Simulation summary

HSE06 hybrid DFT run on 4H-SiC [P63mc], interstitial Pt, 4H polytype, charge -1, spin 1/2, about C1 symmetry, nucleus: C with 4 Si at 1.85 to 1.89 Å, 1.85 Å from the atom with the most spin finished: carbon-13 contact hyperfine coupling = 27.0 MHz, b(¹³C) (where A∥ = a + 2b) = 4.14 MHz, local spin population from Voronoi analysis = 0.047 electrons, spin-up minus spin-down s occupation in the atom's PAW sphere = 0.004 electrons, local p-channel spin population (PAW-sphere projection) = 0.017 electrons
r2SCAN on HSE06 geometries run on diamond (carbon), Cr_C center, charge 0, spin 1, about Td symmetry, nucleus: C with 3 C at 1.50 to 1.51 Å and 1 Cr at 1.78 Å, 1.78 Å from the atom with the most spin, mean of 4 alike (remark: in a test radical the isotropic part was over 25% off the all-electron value) finished: carbon-13 contact hyperfine coupling = -17.1 MHz, b(¹³C) (where A∥ = a + 2b) = -0.11 MHz